ωB97X-D3(BJ) gives gaseous TaCl3Br2⁻ (doublet, anion of: dibromotrichlorotantalum) a largest Br–Ta–Cl bond angle of 180 degrees, a smallest Cl–Ta–Cl bond angle of 90 degrees and a largest chlorine–tantalum–chlorine bond angle of 127 degrees.